ordered PbS0.8Te0.2 (Immm, No. 71)
functional: DFT-r2SCAN
theoretical band gap: 0.47 eV

SnPtS2Te2 (Pm, No. 6), neutral tin on the sulfur site (SnS) (next to 1 Pt and 2 Sn), 24-atom host supercell, chemical potentials taken from the elemental phases
functional: rVV10
defect formation energy: 0.72 eV

ZrTa2Nb3(110) surface (P4/mmm, No. 123), 4.7 Å thick layer
functional: AM05
work function: 3.86 eV

c-boron nitride, neutral fluorine in an interstitial position (F_i), 54 atoms/cell
functional: mBJ
net spin moment of the cell: 1 μB
largest spin moment on one atom: 0.586 μB

ordered ZnSn0.5Ge0.5As2 (C2, No. 5)
functional: DFT-PBEsol
lattice constant a: 8.133 Å
lattice constant b: 11.45 Å
lattice constant c: 5.754 Å
density: 5.445 g/cm³
mean distance to the nearest neighbour: 2.462 Å
mean distance from Sn to its 4 nearest neighbours: 2.610 Å

BaCaRh2Ge2 (P4mm), neutral Ge-on-Rh antisite, 24-atom cell
functional: DFT-HSE06
density of states within about 0.4 eV of the Fermi level: 0.454 states/eV per atom

tetragonal perovskite PbVO3, nitrogen at the oxygen position (N_O) (1-fold site), x_N = 4.17%
functional: TPSS
density of states within about 0.4 eV of the Fermi level: 0.191 states/eV per atom
spin polarisation near the Fermi level: 86.71 %
net spin moment of the cell: 7.003 μB
largest spin moment on one atom: 0.942 μB

TiWO3(100) surface (C2/m, No. 12), 5.2 Å thick layer
functional: DFT-r2SCAN
work function: 4.63 eV

gallium monophosphide, bismuth at the phosphorus position (BiP), on 1 of 16 sublattice sites
functional: DFT (LDA)
theoretical widest gap near the Fermi level: 1.030 eV
theoretical gap between filled and empty levels: 1.030 eV
observed: GaP (F-43m): band gap 2.24 eV (p-type)

Sc8P3S4O (R-3m, No. 166), tellurium at the sulfur position (TeS) (site 1 of 2), on 1 of 8 sublattice sites
functional: DFT-r2SCAN
substitution energy: 1.72 eV

ordered SnS0.5Se1.5 (Pmn21, No. 31)
functional: r²SCAN+D3(BJ)
lattice constant a: 3.785 Å
lattice constant b: 6.548 Å
lattice constant c: 12.36 Å

FeSi-type ruthenium monosilicide (P213, No. 198), cobalt at the silicon position (CoSi), on 1 of 16 sublattice sites
functional: DFT-PBEsol
remark: doubtful: the moment doesn't fit the electron count, so bands are partly filled on this k-mesh
net spin moment of the cell: 1.964 μB
largest spin moment on one atom: 1.471 μB

Ba3Cu4Sb4 (C2/m, No. 12)
functional: DFT-HSE06
density of states within about 0.4 eV of the Fermi level: 0.139 states/eV per atom

Co2Mn3O8 (C2/m, No. 12)
functional: r²SCAN+rVV10
largest spin moment on one atom: 2.616 μB

IrAl3(010) surface (Cmcm, No. 63), 9.5 Å thick layer
functional: DFT-PBEsol
work function: 4.49 eV

Rh3Cu5 (Cmmm)
functional: SevenNet-l3i5 (machine-learned potential)
shear modulus (Hill average): 41.42 GPa
Young's modulus (Hill average): 114.2 GPa
highest zone-centre vibration of the computed cell: 232.5 cm⁻¹
Poisson's ratio (Hill average): 0.379
longitudinal speed of sound in a polycrystal: 4.610 km/s
transverse speed of sound in a polycrystal: 2.033 km/s

Ni7Cu2 (P-62m), neutral Ni vacancy (12-fold site), 27-atom cell
functional: DFT-r2SCAN
density of states within about 0.4 eV of the Fermi level: 1.057 states/eV per atom
spin polarisation near the Fermi level: -69.25 %
net spin moment of the cell: 12.94 μB
largest spin moment on one atom: 0.790 μB

InAl2BP4 (R3m), Ga substituting for Al (site 1 of 2), 1 in 8
functional: PET-OMat-S (machine-learned potential)
substitution energy: 0.44 eV

NaLiRaSnSe4 (I-4, No. 82)
functional: DFT-PBEsol
mean electron mass: 0.25 m_e

Zr12PdIn3 (P4/mmm, No. 123), titanium at the zirconium position (TiZr) (site 3 of 5), x_Ti = 4.17%
functional: DFT-PBEsol
remark: doubtful: the cells may differ in a second way, such as a distortion that only some of them made, so their differences needn't come from the stated change
density of states within about 0.4 eV of the Fermi level: 1.006 states/eV per atom

MgNi3 (P-4m2)
functional: SCAN
remark: doubtful: it includes the strain energy of another functional's geometry
energy of formation: -0.09 eV/atom

ordered W0.4Mo0.6Se2, tantalum at the molybdenum position (TaMo) (site 3 of 3) in a sheet, x_Ta = 16.7%
functional: DFT-PBEsol
work function: 5.35 eV

HfTi4Te10 (P-3m1), neutral Ti-on-Te antisite (site 4 of 5), 45-atom cell
functional: HISS
density of states within about 0.4 eV of the Fermi level: 0.377 states/eV per atom

Sc3NiAl3Si2 (P-62m, No. 189)
functional: PET-OMat-S (machine-learned potential)
elastic constant C44: 90.68 GPa
Poisson's ratio (Hill average): 0.221
longitudinal speed of sound in a polycrystal: 7.300 km/s
transverse speed of sound in a polycrystal: 4.370 km/s
elastic Debye temperature: 563.6 K

YScO2 (R-3m, No. 166), vanadium at the scandium position, on 1 of 7 sublattice sites
functional: DFT-PBEsol
largest spin moment on one atom: 1.407 μB

HfAuAg(110) surface (P4/mmm, No. 123), 5.0 Å thick layer
functional: DFT-PBEsol
surface energy: 1.33 J/m2

gallium sesquioxide (P63/mmc, No. 194), neutral argon in an interstitial position (Ar_i), 40 atoms/cell
functional: HSEsol
theoretical widest gap near the Fermi level: 2.963 eV
theoretical gap between filled and empty levels: 2.963 eV
observed: undoped Ga2O3 (β, monoclinic): band gap 4.8 eV (approximate)

Co2Si3(0001) surface (P-3m1, No. 164), 9.3 Å thick layer
functional: DFT-r2SCAN
remark: doubtful: a missing or small moment may come from starting with too little spin, or none
surface energy: 1.69 J/m2

Rh4CoAl5(101) surface (P4/mmm, No. 123), 11.6 Å thick layer
functional: HISS
largest spin moment on one atom: 1.521 μB

Sc3Se (Cmcm), (001) surface, 16.9 Å film
functional: vdW-DF3-opt2
density of states within about 0.2 eV of the Fermi level: 1.212 states/eV per atom

TiIrAu(100) surface (C2/m, No. 12), 8.7 Å thick layer
functional: GAM
density of states within about 0.2 eV of the Fermi level: 1.045 states/eV per atom

InMnF3(100) surface (C2/m, No. 12), 21.6 Å thick layer
functional: DFT-r2SCAN
remark: not the ground state
ionization energy: 4.72 eV